{"compound": "WCaRaBaO₆", "space_group": "F4̄3m", "method": "PBEsol+D3(BJ)", "lowest optical phonon at the zone centre (negative if imaginary) [cm⁻¹]": -67.30, "mean electronic relative permittivity": 4.626, "long-wavelength refractive index (mean over directions)": 2.151, "birefringence (extraordinary less ordinary index)": 0.000}
{"compound": "SrMgS2", "space_group": "P4/mmm", "method": "PBEsol+SOC", "lowest optical phonon at the zone centre (negative if imaginary) [cm⁻¹]": -80.00}
{"compound": "NbNiTe", "space_group": "P3m1", "method": "BEEF-vdW", "lowest optical phonon at the zone centre (negative if imaginary) [cm⁻¹]": 117.6}
{"compound": "Li2LaAlO4", "space_group": "I-42m", "method": "MACE-MPA-0 (machine-learned potential)", "lowest optical phonon at the zone centre (negative if imaginary) [cm⁻¹]": 153.3}